DFT-r2SCAN gives Mn₇W(PO₄)₁₂ in P1, triclinic a volume of 11 Å³ per atom.
DFT-HSE06 gives Cr₃(BO₃)₂ in Pnnm, orthorhombic a theoretical least direct gap of 3.74 eV, a density of 4.05 g/cm³ and an energy above competing phases of 83 meV/atom.
r²SCAN+rVV10 predicts that the neutral Zn vacancy in K₄Zn₄H₆Te₃ in Cmc2₁, orthorhombic has a change of the net moment by a vacancy of 0.00 μB.
DFT-r2SCAN predicts that a NaBa₄B₃N₆(321) slab in Im3̄m, cubic (remark: may be polar) has a surface energy of 0.9 J/m².
DFT-r2SCAN gives an YAu₄(231) slab in I4/m, tetragonal a surface energy of 1.1 J/m².
r²SCAN+rVV10 predicts that Li8Cd4InSn2SbTe16 in P-4m2 has a formation energy of -0.6 eV per atom.
DFT-r2SCAN gives DyVO4 in I41/amd (remark: 4f moments left out) a net magnetic moment of 0.0 μB per atom.
DFT-r2SCAN predicts that the neutral Se vacancy in K₃BaSc₄AsSe₇ in Cm, monoclinic (Se-rich conditions) has a formation energy of 3.9 eV.
DFT-r2SCAN predicts that Sc₄Ir₅Ga in P4/mmm, tetragonal has a volume of 16 Å³ per atom.
DFT-r2SCAN predicts that TiW2Cd in P4/nmm has a volume of 17 Å³ per atom.
DFT-r2SCAN predicts that LaNiSi₂ in Cmcm, orthorhombic has a formation energy of -0.8 eV per atom.
DFT-r2SCAN gives an YPd₅Hg₂(114) slab in I4/mmm, tetragonal a work function of 4.2 eV.
DFT-r2SCAN gives Be₃BN₃ in R3m, rhombohedral a formation energy of -1.1 eV per atom.
r²SCAN+rVV10 gives a KLiTlMgSbSe₄(101̄7) slab in R3m, rhombohedral a surface energy of 0.3 J/m².
r²SCAN+rVV10 predicts that CaNi₈Zn₁₁Ge₄ in Imm2, orthorhombic has a net magnetic moment of 0.0 μB per atom.
r²SCAN+U predicts that Na₄Mn₁₁O₂₄ in C2/m, monoclinic has a shear modulus of 35 GPa and a Young's modulus of 90 GPa.